Calculated properties

crystal  symmetry  method  remark  result
Ca$_{2}$AtBr$_{3}$  R-3m  r²SCAN+rVV10  -  theoretical direct band gap 4.07 eV; theoretical band gap including spin-orbit coupling 3.42 eV; theoretical direct gap E$_{g}$,dir with spin-orbit coupling included 3.42 eV
Ba3OTe2  Pnma  HSE06  -  theoretical direct band gap 2.46 eV; theoretical band gap including spin-orbit coupling 2.29 eV; theoretical direct gap E$_{g}$,dir with spin-orbit coupling included 2.29 eV
C$_{16}$H$_{10}$O$_{4}$  P2$_{1}$/c  r²SCAN+rVV10  -  theoretical direct band gap 1.98 eV
(NH$_{4}$)$_{2}$Nd$_{2}$(CO$_{3}$)(C$_{2}$O$_{4}$)$_{3}$·2H$_{2}$O  P-1  HSE06  4f levels left out  theoretical direct band gap 5.08 eV